Compound & Symmetry & Theory & Mean atomic volume [Å³ per atom] \\
\hline
ordered ZrSnS$_{2.5}$Se$_{1.5}$ & Pm, monoclinic & DFT-LDA & 22.6 \\